We ran HSE on a complex of a Be-for-Ga substitution and the O vacancy (Be_Ga–V_O) in monoclinic Ga2O3 (charge 0, spin 1/2, on the Ga site with 4 O at a mean 1.84 Å and the O site with 3 Ga at a mean 1.91 Å, about Cs symmetry, nucleus: Ga with 4 O at 1.83 to 1.86 Å, 3.31 Å from the atom with the most spin, mean of 2 alike) (remark: this charge is never the stable one; the isotropic part lacks core polarization) and found that its smallest-magnitude principal value of the ⁶⁹Ga hyperfine tensor is 74.8 MHz, its middle principal value of A(⁶⁹Ga) by magnitude is 75.0 MHz and its principal value of A(⁶⁹Ga) with the greatest magnitude is 80.0 MHz.